Calculated properties

formula, symmetry, system, theory, remark, result
non-crystalline Al2O3 on (001)-oriented In2O3 in the bixbyite structure, -, O atom (bonded to 1 H at 0.98 Å and 3 In at 2.27 to 2.30 Å; bonded to the added H; 2.8 Å into the bixbyite In2O3 from the interface) at Hf on In's site with added H (charge +2; 3.6 Å into the bixbyite In2O3 from the interface) in a stack, PBEsol ΔSCF on HSE06 geometries, atoms' shifts narrowly missed their lab check; one small model of the interface, "O 1s core-level shift relative to the same atom in the defect-free structure 2.18 eV; O 1s core-level shift in the initial-state approximation, with respect to the same atom in the absence of the defect 1.53 eV; final-state term of ΔE_B(O 1s) relative to the same atom in the defect-free model 0.65 eV"
TiN(001)/a-SiO2/TiN(001) (+1.7 O/nm²), -, O atom (bonded to 2 Si at 1.61 to 1.66 Å with an angle of 138°; 2.4 Å from the defect's centre; 3.7 Å into the amorphous SiO2 from the electrode's outer plane) at an O vacancy (1.9 Å into the amorphous SiO2 from the electrode's outer plane) in a stack, LAK ΔSCF on r2SCAN geometries, atoms' shifts narrowly missed their lab check; one small model of the interface; the shift's zero is unsure by a few tenths of an eV, ΔE_B(O 1s) relative to the mean E_B 3 to 5.5 Å from the metal in amorphous SiO2 without the defect -0.99 eV
amorphous In-Ga-O with In:Ga = 1:5, -, "O atom (neighbours Ga at 1.83 Å (which has 4 O), Ga at 1.89 Å (4 O), In at 2.18 Å (4 O); 3.29 Å from the defect) at interstitial H (charge -1; as H on metal; nearest metals In at 1.8 Å, Ga at 2.5 Å, Ga at 2.7 Å, Ga at 2.9 Å and Ga at 3.0 Å)", LAK ΔSCF on r2SCAN geometries, "not checked against measurements; a learned potential made the glass; usually not the lowest form at this charge; without the cell's charged background, about 0.2 eV higher per unit of positive charge", "O 1s chemical shift in binding energy, referenced to the average of all O sites in the defect-free film -0.20 eV"
amorphous In-Ga-O with In:Ga = 1:2, -, "O atom (neighbours Ga at 1.82 Å (which has 4 O), In at 2.06 Å (5 O), In at 2.12 Å (6 O)), quenched structure 6, no defects", LAK ΔSCF on r2SCAN geometries, not checked against measurements; a learned potential made the glass, "O 1s chemical shift in binding energy, referenced to the average of all O sites in the defect-free film -0.18 eV"
amorphous In-Zn oxide (In:Zn = 1:3), -, "O atom (of a hydroxyl; neighbours Zn at 2.04 Å (which has 4 O), Zn at 2.05 Å (4 O), In at 2.21 Å (6 O); H at 1.005 Å; 1.01 Å from the defect) at interstitial H (charge +1; as a hydroxyl; nearest metals Zn at 2.3 Å, Zn at 2.4 Å, In at 2.7 Å, Zn at 2.9 Å and Zn at 3.2 Å)", HSE06 ΔSCF on r2SCAN geometries, "a learned potential made the glass; includes a lasting rearrangement of the glass; without the cell's charged background, about 0.2 eV higher per unit of positive charge", "O 1s chemical shift in binding energy, referenced to the average of all O sites in the defect-free film 1.29 eV"
HfO2/Si(001), -, O atom (bonded to 1 Si at 1.61 Å and 1 Hf at 1.98 Å with an angle of 155°; 3.2 Å from the defect's centre; 0.9 Å into the amorphous HfO2 from the interface) at a Si dangling bond (backed by three Si) (charge 0; spin moment 1 μB; 0.7 Å into the Si from the interface) in a stack, r2SCAN ΔSCF on HSE06 geometries, atoms' shifts narrowly missed their lab check; one small model of the interface; the mean of any spin-split line, O 1s binding energy shift relative to the average inside the defect-free amorphous HfO2 -0.15 eV
amorphous HfO2 on monolayer WS2, -, O atom (bonded to 2 Hf at 1.96 Å with an angle of 138°; 3.0 Å from the defect's centre; 1.7 Å into the amorphous HfO2 from the interface) at an O dangling bond (backed by one Hf) with F in place of the O (charge 0; 1.5 Å into the amorphous HfO2 from the interface) in a stack, HSE06 ΔSCF on HSE06+D3(BJ) geometries, atoms' shifts narrowly missed their lab check; one small model of the interface, O 1s core-level shift relative to the same atom in the defect-free structure -0.23 eV
amorphous Ga-Zn-O with Ga:Zn = 1:5, -, "O atom (neighbours Zn at 1.87 Å (which has 3 O), Zn at 1.89 Å (4 O), Zn at 1.89 Å (4 O), Zn at 2.20 Å (5 O); 3.66 Å from the defect) at an O vacancy (charge +2; the missing O was bonded to 4 Zn; nearest metals Zn at 2.3 Å, Zn at 2.4 Å, Zn at 2.6 Å, Zn at 3.3 Å and Zn at 3.4 Å)", r2SCAN ΔSCF, "not checked against measurements; a learned potential made the glass; without the cell's charged background, about 0.2 eV higher per unit of positive charge", "O 1s chemical shift in binding energy, referenced to the average of all O sites in the defect-free film 0.59 eV"
Hf0.5Zr0.5O2/SiO2/Si(001), -, O atom (bonded to 2 Si at 1.63 Å with an angle of 167°; 4.5 Å from the defect's centre; 0.1 Å into the Si from the Si/SiO2 interface at the channel's lower face) at an O vacancy (charge 0; 1.7 Å into the amorphous SiO2 from the SiO2/Hf0.5Zr0.5O2 interface nearest the channel's lower face) in a stack, r2SCAN ΔSCF on HSE06 geometries, atoms' shifts narrowly missed their lab check; one small model of the interface, O 1s core-level shift relative to the same atom in the defect-free structure -0.03 eV
Mo(110)/a-Al2O3/Mo(110) stack with 6.2 extra O atoms per nm², -, O atom (bonded to 2 Al at 1.81 to 1.84 Å and 1 Mo at 2.16 Å; 2.7 Å from the defect's centre; 1.9 Å into the amorphous Al2O3 from the electrode's outer plane) at interstitial O (1.1 Å outside the electrode's outer plane) in a stack, r2SCAN ΔSCF, "atoms' shifts narrowly missed their lab check; one small model of the interface; the stack has a lower, rebuilt form", O 1s core-level shift relative to the same atom in the defect-free structure -0.30 eV
a-In–Ga–Zn–O with cation ratio In:Ga:Zn = 4:1:1, -, "O atom (neighbours Ga at 1.85 Å (which has 4 O), In at 2.06 Å (5 O), In at 2.14 Å (5 O); 2.33 Å from the defect) at an O vacancy (charge +2; the missing O was bonded to 2 In and 1 Ga; nearest metals In at 2.5 Å, Ga at 2.6 Å, In at 2.6 Å, In at 3.2 Å and In at 3.5 Å)", r2SCAN ΔSCF, "not checked against measurements; a learned potential made the glass; without the cell's charged background, about 0.2 eV higher per unit of positive charge", "O 1s chemical shift in binding energy, referenced to the average of all O sites in the defect-free film 0.77 eV"
amorphous Al2O3 film with TaN(001) top and bottom electrodes, -, O atom (bonded to 2 Al at 1.70 to 1.74 Å with an angle of 126°; 4.0 Å into the amorphous Al2O3 from the electrode's outer plane) in a stack, r2SCAN ΔSCF, "atoms' shifts narrowly missed their lab check; one small model of the interface; the stack has a lower, rebuilt form; the shift's zero is unsure by a few tenths of an eV", ΔBE(O 1s) vs. the mean in amorphous Al2O3 at 3–5.5 Å from the metal -0.87 eV
Si4O5N2/Si(001), -, added O atom (bonded to 2 Si at 1.58 to 1.78 Å with an angle of 127°; 3.3 Å into the amorphous Si4O5N2 from the interface) at a Si dangling bond (backed by two N and one O) with added O (charge -1; 2.7 Å into the amorphous Si4O5N2 from the interface) in a stack, r2SCAN ΔSCF on HSE06 geometries, atoms' shifts narrowly missed their lab check; one small model of the interface, O 1s binding energy shift relative to the average inside the defect-free amorphous Si4O5N2 -2.31 eV
baddeleyite-type HfO2, -, "Va_{O}-Zr_{Hf} complex, charge -2, on the O site with 4 Hf at 2.14 to 2.25 Å, atom: O with 2 Hf at 1.99 to 2.08 Å and 1 Zr at 2.14 Å, 2.1 Å from the defect", PBEsol ΔSCF on r2SCAN geometries, such values missed their lab check; the ground state's spin is unsure, O 1s XPS chemical shift vs. the equivalent site in the defect-free crystal -0.71 eV; O 1s core-level binding energy shift relative to the average over O sites in the perfect crystal -0.95 eV
bixbyite In2O3, Ia-3, "Mo on In's site next to interstitial O, charge +1, on the In site with 6 O at 2.13 to 2.23 Å, atom: O with 1 Mo at 1.92 Å and 3 In at 2.27 to 2.38 Å, 1.9 Å from the defect", r2SCAN ΔSCF, such values missed their lab check, ΔE_B(O 1s) relative to the perfect crystal 0.88 eV; initial-state contribution to the O 1s core-level shift relative to the perfect crystal 1.11 eV; final-state relaxation contribution to the O 1s BE shift from the perfect-lattice value -0.23 eV
a-In–Ga–Zn–O with cation ratio In:Ga:Zn = 1:4:1, -, "O atom (of a hydroxyl; neighbours Ga at 2.06 Å (which has 5 O), In at 2.12 Å (5 O); H at 0.993 Å; 0.99 Å from the defect) at interstitial H (charge -1; as a hydroxyl; nearest metals Ga at 2.4 Å, In at 2.4 Å, Ga at 2.5 Å, Zn at 2.6 Å and Ga at 2.7 Å)", r2SCAN ΔSCF, "a learned potential made the glass; metals trap two of the electrons, and in HSE06 such forms are almost never as stable as charge +1; without the cell's charged background, about 0.2 eV higher per unit of positive charge", "O 1s chemical shift in binding energy, referenced to the average of all O sites in the defect-free film 0.50 eV"
α-cristobalite SiO2(101) surface with 4.9 single silanol groups per nm², -, "O atom (in C10H24N3O3W; bonded to 2 O) of the adsorbed product of the step O-W(NtBu)2(NMe2)* + O3 → O-W(NtBu)2(NMeCH2-OOOH)* (earlier: W(NtBu)2(NMe2)2 binds at O-H and loses NMe2 as HNMe2), adsorption density 0.61 nm⁻²", HSE06 ΔSCF on r2SCAN+rVV10 geometries, "not checked against measurements; the product may have lower forms; less sure, as electrons probably drifted into a level that the hole pulls down", O 1s CLS vs. O bonded to 2 O in gas-phase O3 -6.49 eV
Ga2O3 with an amorphous structure, -, "O atom (neighbours Ga at 1.86 Å (which has 4 O), Ga at 1.87 Å (4 O), Ga at 1.92 Å (4 O); 2.36 Å from the defect) at an O vacancy (charge 0; the missing O was bonded to 3 Ga; nearest metals Ga at 1.6 Å, Ga at 1.8 Å, Ga at 2.1 Å, Ga at 3.1 Å and Ga at 3.3 Å)", HSE06 ΔSCF on r2SCAN geometries, not checked against measurements; a learned potential made the glass, "O 1s chemical shift in binding energy, referenced to the average of all O sites in the defect-free film 0.06 eV"
wurtzite BeO, P6_3mc, "Va_{Be}-B_{Be} complex, charge -1, atom: O with 3 Be at 1.53 to 1.55 Å, 1.8 Å from the defect", PBEsol ΔSCF on r2SCAN geometries, such values missed their lab check, ΔE_B(O 1s) relative to the perfect crystal -2.15 eV
TiN(001)/monoclinic HfO2(010)/TiN(001) capacitor, -, "O atom (bonded to 1 Si at 1.68 Å, 2 Hf at 2.18 to 2.26 Å and 1 Ti at 2.34 Å; bonded to the added Si; 2.3 Å into the monoclinic HfO2(010) from the electrode's outer plane) at Si on Hf's site (3.1 Å into the monoclinic HfO2(010) from the electrode's outer plane) in a stack", LAK ΔSCF on r2SCAN geometries, "atoms' shifts narrowly missed their lab check; one small model of the interface; the stack has a lower, rebuilt form; includes a wider rearrangement of the stack", O 1s core-level shift relative to the same atom in the defect-free structure 1.30 eV
a-In–Ga–Zn–O with cation ratio In:Ga:Zn = 1:3:6, -, "O atom (neighbours Ga at 1.88 Å (which has 4 O), Zn at 1.97 Å (4 O), Zn at 2.04 Å (3 O), In at 2.13 Å (5 O); 2.62 Å from the defect) at an O vacancy holding one H (charge +1; as H on metal; the missing O was bonded to 1 Ga and 3 Zn; nearest metals Zn at 1.8 Å, Zn at 1.8 Å, Zn at 2.7 Å, Zn at 2.9 Å and Ga at 2.9 Å)", LAK ΔSCF on r2SCAN geometries, "not checked against measurements; a learned potential made the glass; includes a lasting rearrangement of the glass; without the cell's charged background, about 0.2 eV higher per unit of positive charge", "O 1s chemical shift in binding energy, referenced to the average of all O sites in the defect-free film 0.86 eV"
HfO2/SiO2 on Si0.75Ge0.25(001) strained to Si, -, "O atom (bonded to 1 Si at 1.62 Å and 1 Sb at 2.02 Å with an angle of 151°; bonded to the added Sb; at the Si0.75Ge0.25/SiO2 interface at the channel's upper face) at a Si dangling bond (backed by one Ge, one O and one Si) with Sb in place of the Si (charge 0; 0.3 Å into the Si0.75Ge0.25 from the Si0.75Ge0.25/SiO2 interface at the channel's upper face) in a stack", r2SCAN ΔSCF on HSE06 geometries, atoms' shifts narrowly missed their lab check; one small model of the interface; the alloy is an ordered stand-in, O 1s binding energy shift with respect to the average peak position within the amorphous SiO2 on top of the channel without the defect -1.93 eV
bare monoclinic-phase ZrO2 (-111) substrate, -, "O atom (in C2F3O2; bonded to C, and to Zr of the surface; one of 2 alike) of reacted CF3COOH (split into C2F3O2 (on Zr) and H (on O)), adsorption density 0.75 nm⁻²", HSE06 ΔSCF on r2SCAN+rVV10 geometries, not checked against measurements; other products may be lower, ΔBE(O 1s) vs. O bonded to C in CF3COOH(g) -2.06 eV
a-HfO2 on a-InGaZnO4, -, O atom (bonded to 1 O at 1.46 Å and 2 Hf at 2.25 to 2.29 Å; bonded to the added O; 1.9 Å into the amorphous HfO2 from the interface) at interstitial O (charge 0; 0.5 Å into the amorphous HfO2 from the interface) in a stack, r2SCAN ΔSCF on HSE06 geometries, atoms' shifts narrowly missed their lab check; one small model of the interface, O 1s core-level shift relative to the same atom in the defect-free structure 2.44 eV
amorphous In-Ga-Zn oxide (In:Ga:Zn = 2:3:1), -, "O atom (neighbours Ga at 1.87 Å (which has 4 O), Zn at 2.06 Å (5 O), In at 2.15 Å (4 O), Zn at 2.34 Å (3 O); 2.36 Å from the defect) at an O vacancy with one H 2.9 Å away (charge -1; as H on metal; the missing O was bonded to 2 In and 2 Ga; the metals nearest to the vacant site are Zn at 0.9 Å, In at 2.2 Å, In at 2.4 Å, Ga at 2.6 Å and Zn at 3.4 Å)", LAK ΔSCF on r2SCAN geometries, "not checked against measurements; a learned potential made the glass; metals trap two of the electrons, and in HSE06 such forms are almost never as stable as charge +1; without the cell's charged background, about 0.2 eV higher per unit of positive charge", "O 1s chemical shift in binding energy, referenced to the average of all O sites in the defect-free film 0.05 eV"
a-In–Ga–Zn–O with cation ratio In:Ga:Zn = 2:1:3, -, "O atom (neighbours Ga at 1.92 Å (which has 5 O), In at 2.06 Å (5 O), In at 2.19 Å (5 O); 2.34 Å from the defect) at interstitial H (charge -1; as H on metal; nearest metals Zn at 1.6 Å, In at 1.9 Å, Zn at 2.4 Å, Zn at 2.5 Å and Ga at 2.9 Å)", LAK ΔSCF on r2SCAN geometries, "not checked against measurements; a learned potential made the glass; usually not the lowest form at this charge; without the cell's charged background, about 0.2 eV higher per unit of positive charge", "O 1s chemical shift in binding energy, referenced to the average of all O sites in the defect-free film -0.97 eV"
"Ge(100)-(2×1), with one H on each dimer atom", -, "O atom (in HO3; bonded to H and O) of reacted O3 (turned into HO3 (with H from the slab, on Ge)), coverage 0.78 per nm²", PBEsol ΔSCF on r2SCAN+rVV10 geometries, "not checked against measurements; other products may be lower; less sure, as electrons probably drifted into a level that the hole pulls down", O 1s core-level shift (CLS) from O bonded to O in the free O3 molecule -4.15 eV
Si(001)-supported HfO2/SiO2 containing La dopants, -, O atom (bonded to 2 Si at 1.63 to 1.64 Å with an angle of 142°; 3.8 Å from the defect's centre; 2.0 Å into the amorphous SiO2 from the SiO2/HfO2 interface nearest the channel's lower face) at a Si dangling bond (backed by two Si and one O) with added OH (charge 0; 0.7 Å into the amorphous SiO2 from the Si/SiO2 interface at the channel's lower face) in a stack, r2SCAN ΔSCF on HSE06 geometries, atoms' shifts narrowly missed their lab check; one small model of the interface, O 1s binding energy shift with respect to the average peak position within the amorphous SiO2 on top of the channel without the defect 0.00 eV
amorphous Al2O3 on amorphous InGa3Zn2O8, -, O atom (bonded to 4 Al at 1.94 to 2.17 Å; 2.7 Å from the defect's centre; 2.0 Å into the amorphous Al2O3 from the interface) at an O vacancy (charge +2; 1.9 Å into the amorphous Al2O3 from the interface) in a stack, r2SCAN ΔSCF on HSE06 geometries, atoms' shifts narrowly missed their lab check; one small model of the interface, O 1s core-level shift relative to the same atom in the defect-free structure 1.15 eV
ZrO2/SiO2/Si(001), -, O atom (bonded to 2 Si at 1.61 to 1.70 Å with an angle of 160°; 1.7 Å from the defect's centre; at the Si/SiO2 interface at the channel's lower face) at a Si dangling bond (backed by two Si and one O) (charge -1; 0.1 Å into the Si from the Si/SiO2 interface at the channel's lower face) in a stack, HSE06 ΔSCF, atoms' shifts narrowly missed their lab check; one small model of the interface, O 1s core-level shift relative to the same atom in the defect-free structure -1.08 eV
a-ZrO2 on a-SiO2, -, O atom (bonded to 3 Zr at 1.96 to 2.18 Å; 3.3 Å from the defect's centre; 1.6 Å into the amorphous ZrO2 from the interface) at an O vacancy (charge +2; 2.8 Å into the amorphous ZrO2 from the interface) in a stack, HSE06 ΔSCF, atoms' shifts narrowly missed their lab check; one small model of the interface; includes a wider rearrangement of the stack; atoms move off their sites, O 1s core-level shift relative to the same atom in the defect-free structure 1.06 eV
amorphous In-Ga-Zn oxide (In:Ga:Zn = 3:1:2), -, hydroxyl's O at interstitial H (charge -1; with two electrons trapped on metals), HSE06 ΔSCF on r2SCAN geometries, "a learned potential made the glass; without the cell's charged background, about 0.2 eV higher per unit of positive charge; most sites may ionize in a larger cell; some sites aren't minima in HSE06; some sites include a lasting rearrangement of the glass; most sites are probably less stable than at charge +1", average O 1s BE shift for the 3 sites with 1 In and 2 Zn nearest neighbors (vs. the O mean in the defect-free film) 0.93 eV